Computed values

With r²SCAN+rVV10, we obtain for an uncharged 180° domain wall in an SnS-type monolayer of SnTe (at +4% strain along the armchair axis with the other axis held, started on a row with an upper metal, two walls per 6 cells) (remark: not checked against measurements; the wall may be at a saddle, and functionals differ widely) a domain wall energy (negative if stripe domains are favored) of 42.69 meV/Å and a ratio of the peak polar displacement between domain walls to that of the monodomain layer of 0.74.